Computed values

[SOGGA] Lu3In3Se2S4 (P1): volume per atom = 24.1 Å3/atom
[optB86b-vdW] Mg2BeZn2Te5 (I-4m2), -2.4% uniaxial strain along [110]: volume per atom = 29.1 Å3/atom
[HSE] CaLiP (P63/mmc): calculated band gap = 1.81 eV
[OFR2] C6H9N3S2 (P21) (remark: doubtful): directionally averaged hole effective mass (harmonic mean) = 3.285 mₑ
[LDA] AgNi2VS4 (P-42m), -1% biaxial strain in the (001) plane (remark: doubtful: the smearing may have much effect on the result): density of electronic states g(E) within roughly 0.2 eV on either side of the Fermi level = 1.182 states/eV per atom, largest on-site spin moment = 0.000 μ_B
[RPA@r2SCAN] In2B2P3As (P3m1): E_f = 0.05 eV per atom
[GGA-PBEsol] Na2Pt4SeS5 (Cm): E_f = -0.62 eV per atom
[r²SCAN] Co2MnPd (P4/nmm): density of electronic states g(E) within roughly 0.2 eV on either side of the Fermi level = 0.638 states/eV per atom, spin polarization near EF = -59.01 %, largest on-site spin moment = 3.460 μ_B